Simulation summary

At the harmonic transition-state theory on rev-vdW-DF2 level, the reaction Co(acac)3* + H* → Co(acac)2* + Hacac* on Si-terminated CoSi2(111) (Hacac: acetylacetone (enol), acac: acetylacetonate) (remark: this method missed its lab check on barriers; the path may rise further; only an estimate, as no saddle converged) shows a log₁₀(k_1/s⁻¹), forward step, per site with θ = 1 for each adsorbed reactant, T = 200 °C of 4.6, a log₁₀(k_1/s⁻¹), forward step, per site with θ = 1 for each adsorbed reactant, T = 300 °C of 6.3, a log₁₀(k_1/s⁻¹), forward step, per site with θ = 1 for each adsorbed reactant, T = 400 °C of 7.5 and a log10 of the reverse rate constant in s⁻¹ at 300 °C, per site at unit coverages of 0.6.

According to harmonic transition-state theory on r2SCAN+rVV10//rev-vdW-DF2, *CH3NC + *O → *CH2NC + *OH on Mo(110) (remark: the same calculation in rev-vdW-DF2 missed its lab check on barriers) has a log₁₀(k_1/s⁻¹), forward step, per site with θ = 1 for each adsorbed reactant, T = 200 °C of -6.2, a log₁₀(k_1/s⁻¹), forward step, per site with θ = 1 for each adsorbed reactant, T = 300 °C of -2.9, a log₁₀(k_1/s⁻¹), forward step, per site with θ = 1 for each adsorbed reactant, T = 400 °C of -0.6 and a log10 of the reverse rate constant in s⁻¹ at 300 °C, per site at unit coverages of 7.2.

At the harmonic transition-state theory on RPBE//rev-vdW-DF2 level, CH3CHO(ads) → CH3CO(ads) + H(ads) on the Ru(10-15) surface shows a log10 of the rate constant of the forward reaction in s⁻¹ at 200 °C of 13.0, a log10 of the rate constant of the forward reaction in s⁻¹ at 300 °C of 13.1, a log10 of the rate constant of the forward reaction in s⁻¹ at 400 °C of 13.1, a log10 of the reverse rate constant in s⁻¹ at 300 °C, per site at unit coverages of 10.0 and a log10 of the fraction of gas-phase collisions with the surface that lead to reaction at 300 °C of 0.0.

According to harmonic transition-state theory on rev-vdW-DF2, the reaction cyclo[CH(SiI3)CHCHCHCH]* → cyclo[CH(SiI2)CHCHCHCH]* + I* on Si-terminated TaSi2(10-12) (remark: this method missed its lab check on barriers) has a log10 of the rate constant of the forward reaction in s⁻¹ at 200 °C of 4.1, a log10 of the rate constant of the forward reaction in s⁻¹ at 300 °C of 5.6, a log10 of the rate constant of the forward reaction in s⁻¹ at 400 °C of 6.7 and a log10 of the fraction of gas-phase collisions with the surface that lead to reaction at 300 °C of -1.9.